Simulation summary

HfSn2S5Se, P substituting for S (site 3 of 5) in a sheet, 20% P by GGA-PBEsol => unit-cell parameter a 3.601 angstrom, lattice parameter b 18.90 angstrom, out-of-plane distance between the outermost atoms 3.683 angstrom, mean dopant-site bond length (CN = 3) 2.644 angstrom, areal strain based on area per atom -2.114 %